DFT results

We ran r²SCAN on Be$_\text{Ga}$ in GaSb (gallium antimonide) (charge -1, atom: Sb with 1 Be at 2.48 Å and 3 Ga at 2.65 Å, 2.5 Å from the defect) and found that its ground-state Bader charge of Sb is -0.60 e and its shift in the QTAIM atomic charge of Sb from its value in the defect-free crystal is -0.29 e. When the C$_\text{i}$–O$_\text{i}$ complex in 4H-SiC (4H polytype, charge -2, C1 symmetry, local vibrational mode: the highest of 4 found about its light atoms) is calculated with HSE06 at r2SCAN's lattice, the ν$_{harm}$ is 1354 cm⁻¹.